At the r2SCAN meta-GGA level, an O atom (bonded to 1 Ga and 3 Zn; 2.81 Å from the defect) at an O vacancy with one H 2.1 Å away (charge -1; as H on metal; the missing O was bonded to 1 Ga and 2 Zn; the metals nearest to the vacant site are Ga at 1.4 Å, Zn at 1.7 Å, Zn at 1.7 Å, Zn at 2.9 Å and Ga at 3.2 Å) in amorphous oxide of Ga and Zn in the atomic ratio 1:5 (remark: not checked against measurements; a learned potential made the glass; metals trap two of the electrons, and in HSE06 such forms are almost never as stable as charge +1; without the cell's charged background, about 0.2 eV higher per unit of positive charge; with the core hole its sign may differ) shows an initial-state O 1s binding-energy shift (relative to its element's mean in the defect-free film) of 0.03 eV and an initial-state O 1s binding-energy shift (relative to the same atom without the defect) of -0.29 eV.

At the HSE06 hybrid DFT level, the hafnium–zinc complex (Hf_Ga–Zn_Ga) in beta-gallium sesquioxide (charge +1, spin 1/2, on the Ga site with 4 O at a mean 1.84 Å and the Ga site with 6 O at a mean 2.00 Å, about C1 symmetry, nucleus: Ga with 4 O at 1.82 to 1.87 Å, 3.19 Å from the atom with the most spin) (remark: the sign means little, as η is near 1) shows a quadrupole coupling eQVzz/h of ⁶⁹Ga of 19.4 MHz and a field-gradient asymmetry η of 0.91.

According to r2SCAN+rVV10, the reaction SiH2Cl2(g) → SiH2Cl* + Cl* (dissociative adsorption; SiH2Cl goes to the N rest atom and Cl to the Al adatom) at an adatom and the nearest rest atom (bare Al and bare N) on clean Al-adatom AlN(000-1)-(2×2) surface (1.00 nm² slab cell) has a length of the new Si-N bond in the product of 1.71 Å and a length of the new Cl-Al bond in the product of 2.12 Å.

According to DD-PBE0 on HSE06 geometries, the zirconium–zirconium complex (Zr_Hf–Zr_Hf) in monoclinic hafnium(IV) oxide (charge -1, spin 1/2, about C1 symmetry, nucleus: Zr with 7 O at 2.09 to 2.30 Å, part of the defect and with the most spin) (remark: hardly checked against measurements for such a metal; the orbital term is left out, and may be large; the isotropic part lacks core polarization) has an axial ⁹¹Zr hyperfine coupling b (A∥ = a + 2b) of -10.5 MHz.

At the HSE06 hybrid DFT level, the aluminum–sodium complex (Al_Si–Naᵢ) in α-quartz silicon(IV) oxide (P3₂21) (charge -1, spin 1/2, about C1 symmetry, nucleus: O with 1 Si at 1.65 Å, 1 Al at 1.72 Å and 1 Na at 2.19 Å, 1.65 Å from the atom with the most spin) (remark: this charge is never the stable one) shows a net p spin on the atom (in its PAW sphere) of 0.014 electrons.

At the rev-vdW-DF2 level, SiH₂CH₃ on iPr-amd-precovered Ni/Si-terminated NiSi(111) (1.3 iPr-amd/nm²) (1.54 nm² cell, iPr-amd: N,N'-diisopropylacetamidinate) shows a net Bader charge on the adsorbate of -0.01 e, a work function change on adsorption of 0.03 eV and a highest harmonic wavenumber of the adsorbate of 3008 cm-1.

According to r2SCAN meta-GGA, an In atom (bonded to 5 O; to 6 O without the defect; 3.38 Å from the defect) at interstitial H (charge -1; as a hydroxyl; nearest metals In at 2.3 Å, In at 2.4 Å, In at 2.7 Å, In at 2.9 Å and In at 2.9 Å) in amorphous oxide of In and Ga in the atomic ratio 3:1 (remark: such values missed their lab check, which had only other elements; a learned potential made the glass; metals trap two of the electrons, and in HSE06 such forms are almost never as stable as charge +1) has a quadrupole coupling C_Q of ¹¹⁵In of 187 MHz and a field-gradient asymmetry η of 0.55.

At the r2SCAN+rVV10 on rev-vdW-DF2 geometries level, an ordered monolayer of the phosphonic acid C6H7O3P (R-PO(OH)2 → RPO3H* + ½ H2, R = phenyl) on adsorbate-free Pt(111) surface (remark: not checked against measurements; a small difference, which magnifies errors; at one density or more, includes a rearrangement of the surface) shows a reaction energy per added molecule (on going from 4.28 to 5.00 per nm², negative if favourable) of -2.0 eV.